Calculated properties

formula  system  functional  remark  absolute IR intensity A per cell (E-field perpendicular to the surface) [km/mol]
hydroxylated α-cristobalite SiO2(101) (single silanols, 4.9 OH/nm²)  band of the O-H stretch of OH bonded to Al (one mode per cell) at the reacting site after the step Al-O-H* + HfCl4 → Al-O-HfCl3* + HCl (earlier: AlMe3 monomer binds at O-H and loses Me as CH4, then H2O replaces the grafted group's Me with OH, releasing CH4 (twice)), cell area 1.6 nm²  PBEsol  not checked against measurements; the product may have lower forms  32